First-principles data

A two-dimensional crystal of gallium selenide was studied in HSE06 hybrid DFT, where its electron affinity χ equals 3.29 eV.

A two-dimensional crystal of HfSSe was studied in HSE06 hybrid DFT (remark: doubtful), where its electron affinity χ equals 4.75 eV.

A two-dimensional crystal of HfZrS2Se2 (+1% in-plane biaxial strain) was studied in revPBE, where its electron affinity χ equals 5.12 eV.

A two-dimensional crystal of indium(I) iodide (-1.6% in-plane biaxial strain) was studied in DFT (PBE), where its electron affinity χ equals 2.55 eV.

A two-dimensional crystal of tungsten ditelluride was studied in r2SCAN meta-GGA, where its electron affinity χ equals 3.75 eV.

Within r2SCAN meta-GGA, a two-dimensional crystal of platinum dioxide is found to have an electron affinity χ of 5.31 eV.

A two-dimensional crystal of bismuth(III) selenide was studied in DFT-LDA, where its electron affinity χ equals 5.34 eV.

A sheet of BiSbSeTe2 was studied in HSEsol (remark: doubtful), where its electron affinity χ equals 4.63 eV.

Within HSEsol, a sheet of Sn2SeS is found to have an electron affinity χ of 3.11 eV.

A two-dimensional crystal of zirconium molybdate (+2% in-plane biaxial strain) was studied in LAK, where its electron affinity χ equals 5.38 eV.

A sheet of WSSe (+3.2% biaxial strain in its plane) was studied in HSE06@PBE (remark: doubtful), where its electron affinity χ equals 3.58 eV.

A two-dimensional crystal of ordered Hf0.5Ti0.5S3 (-2% in-plane biaxial strain) was studied in DFT (PBE) (remark: doubtful), where its electron affinity χ equals 5.22 eV.

Within SCAN, a sheet of WMoS4 (+1.5% uniaxial strain along a shortest lattice vector) is found to have an electron affinity χ of 4.41 eV.

A two-dimensional crystal of indium(III) iodide was studied in r2SCAN meta-GGA, where its electron affinity χ equals 4.46 eV.

A two-dimensional crystal of Pb5SnO6 was studied in HSE06@PBE (remark: doubtful), where its electron affinity χ equals 1.75 eV.

Within RPBE+SOC, a two-dimensional crystal of WMoSSe3 (remark: doubtful) is found to have an electron affinity χ of 3.49 eV.

Within DFT (PBEsol), a two-dimensional crystal of SnSiS2Se2 (+6% in-plane biaxial strain) (remark: doubtful) is found to have an electron affinity χ of 6.19 eV.

A two-dimensional crystal of ZrSnS4 (uniaxial ΔL/L0 = +1.5% along the in-plane direction orthogonal to a shortest lattice vector) was studied in DFT (PBEsol), where its electron affinity χ equals 6.32 eV.

Within DFT (PBE), a two-dimensional crystal of TeMoO6 (remark: doubtful) is found to have an electron affinity χ of 7.92 eV.

A sheet of InGaS2 (+0.5% biaxial strain in its plane) was studied in RPBE (remark: doubtful), where its electron affinity χ equals 4.68 eV.

A two-dimensional crystal of molybdenum(VI) oxide (+0.75% in-plane biaxial strain) was studied in DFT (PBEsol), where its electron affinity χ equals 6.78 eV.

A sheet of MgZnPI (+1% uniaxial strain in its plane, at right angles to a shortest lattice vector) was studied in PBE+D3(BJ) (remark: doubtful), where its electron affinity χ equals 2.18 eV.

Within DFT (PBEsol), a two-dimensional crystal of cadmium bromide is found to have an electron affinity χ of 3.88 eV.

Within TPSS, a two-dimensional crystal of In5GaSe6 (+2.4% in-plane biaxial strain) is found to have an electron affinity χ of 4.70 eV.